Q: What does r2SCAN+U give for a neutral O vacancy in NaFe3(SO4)2(OH)6 (C2) (site 4c at 0.1 0.48 0.4, O-rich)?
A: The energy of formation is 3.03 eV.

Task: estimate the DFT (r2SCAN) result for a neutral missing C atom in alpha-Ta2C (C-rich growth conditions).
Answer: energy of formation 3.52 eV

Task: estimate the DFT (r2SCAN) result for the (11-1) facet of Cu2Ga2TeSe3 (C2) (CuGaTeSe termination above GaSe2, from the bulk band edges).
Answer: ionization energy 5.03 eV

Task: estimate the r2SCAN+rVV10 result for FeNbTe2 (P21/c).
Answer: computed single-layer band gap 0.00 eV

Q: What does r2SCAN+rVV10 give for the (40-1) facet of Nb2Te3 (C2/m) (Te termination above Nb, Te and Nb)?
A: The WF is 4.34 eV.

Task: estimate the hybrid DFT (HSE06) result for Li replacing Be in B3 BeTe.
Answer: (0/−1) thermodynamic transition level above the valence band edge 0.13 eV and (0/−1) thermodynamic transition level below the conduction band edge 2.57 eV

Task: estimate the hybrid DFT (HSE06) result for a random alloy of Sc0.067Al0.933N (P63mc).
Answer: computed VBM–CBM gap 5.49 eV

Q: What does hybrid DFT (HSE06) give for Te on Sb's site next to a vacancy of Sb in zinc-blende GaSb (F-43m) (remark: Te_Sb–v_Sb can rearrange into a lower defect)?
A: The net spin moment at charge -2 is 0 Bohr magnetons.

Q: What does DFT (r2SCAN) give for the (010) surface of BaSiN2 (Cmce) (ending in Ba over 2 N, from the bulk band edges) (remark: The ionisation energy lies outside the usual range, so it may be wrong)?
A: The ionization energy is 1.63 eV.

Task: estimate the r2SCAN with HSE06 band edges result for a native Hg interstitial in HgZnS2 (P-4m2) (remark: further charges may be stable).
Answer: (+2/0) thermodynamic transition level above the valence band edge 1.43 eV and (+2/0) thermodynamic transition level below the conduction band edge 0.11 eV

Q: What does hybrid DFT (HSE06) give for Zr replacing Al paired with Ga replacing Al in sapphire (Al2O3)?
A: The net spin moment at charge +1 is 0 Bohr magnetons and the net spin moment at charge -1 is 0 Bohr magnetons.

Q: What does DFT (r2SCAN) give for the (11-26) facet of Zr3O (R32) (O termination above 3 Zr)?
A: The WF is 3.58 eV.

Q: What does r2SCAN with HSE06 band edges give for Zn on Mg's site in Mg2ZnO3 (P-3m1) (in the growth that favours it most)?
A: The energy of defect formation with the Fermi level at the gap centre is 0.28 eV.

Task: estimate the DFT (r2SCAN) result for the (100) facet of Pt5AlP (P4/mmm) (half a layer of Pt2Al termination above Pt3P).
Answer: vertical relaxation of surface platinum (negative towards the centre of the slab) -0.12 Å and vertical relaxation of surface aluminum (negative towards the centre of the slab) -0.19 Å

Q: What does DFT (r2SCAN) give for ScZrN2 (P4/mmm)?
A: The shortest Sc–N distance is 2.27 Å and the shortest Zr–N distance is 2.27 Å.

Task: estimate the DFT (r2SCAN) result for Au_i diffusion in rhombohedral YOF (-1 charge state) (remark: In r2SCAN a form with the displaced host atom further from the guest, or the host further rearranged, lies up to 0.4 eV below the lowest compact form).
Answer: migration energy in the (0 0 1) plane 0.59 eV and upper bound on the 3D migration barrier 2.14 eV

Task: estimate the hybrid DFT (HSE06) result for the (40-1) surface of InCr5Se8 (Cm) (ending in 2 Se over Cr and CrSe, from the bulk band edges).
Answer: conduction band minimum below the vacuum level 4.83 eV

Q: What does r2SCAN+rVV10 give for TlCu(SO4)(OH) (P21/m)?
A: The exfoliation energy (E_exf) is 25.8 meV Å⁻², the energy of exfoliation is 37 meV per atom, the single-layer ionization energy (IE) is 5.66 eV and the electron affinity of the monolayer is 4.03 eV.

Task: estimate the r2SCAN with HSE06 band edges result for Mg vacancy in Ba2MgB6O12 (R-3).
Answer: no. of unpaired electrons for defect charge +2 0.00, no. of unpaired electrons for defect charge +1 1, no. of unpaired electrons for defect charge 0 0.00, no. of unpaired electrons for defect charge -1 1 and no. of unpaired electrons for defect charge -2 0.00

Q: What does DFT (r2SCAN) give for a random alloy of BeTe0.892Se0.108 (F-43m)?
A: The formation enthalpy is -0.50 eV atom⁻¹.

Task: estimate the DFT (r2SCAN) result for the (010) facet of V2W2Mo3 (C2/m) (V2W2Mo3 termination above V2W2Mo3).
Answer: vertical relaxation of surface molybdenum (negative towards the centre of the slab) -0.06 Å, vertical relaxation of surface vanadium (negative towards the centre of the slab) -0.11 Å and vertical relaxation of surface tungsten (negative towards the centre of the slab) -0.06 Å

Task: estimate the r2SCAN with HSE06 band edges result for a missing La atom in LaGeBO5 stillwellite (P31) (remark: further charges may be stable).
Answer: free-to-bound emission linewidth at 300 K (electron capture in charge state -2) 0.98 eV

Q: What does r2SCAN with HSE06 band edges give for O vacancy in K2Ge(IO3)6 (R-3) (site 18f at 0.06 0.54 0.12) (remark: further charges may be stable)?
A: The (+2/0) thermodynamic transition level above the valence band edge is 1.75 eV and the (+2/0) thermodynamic transition level below the conduction band edge is 2.78 eV.

Task: estimate the DFT (r2SCAN) result for the (100) facet of Y2Pt2In (P4/mbm) (In termination above Pt).
Answer: WF 4.12 eV